* Si(100)(2×1) with 0.5 ML NH2 and 0.5 ML H paired on each dimer, with NH2 confined to one side of the row, surface Si atom (bonded to H and 2 Si, and to F of the adsorbate; 1.6 Å below the adsorbate-free surface's top heavy atom) beside reacted F2 (split into 2 × F (on Si)), coverage 0.85 per nm²: r2SCAN+rVV10 (remark: other products may be lower) silicon–hydrogen bond length 1.50 Å, r(Si-Si) 2.35 Å, surface–adsorbate Si–F bond length 1.61 Å
* gaseous chlorosilane (SiH3Cl), Si atom (bonded to 3 H and Cl), isolated molecule: r2SCAN+rVV10 silicon–hydrogen bond length 1.48 Å, silicon–chlorine bond length 2.05 Å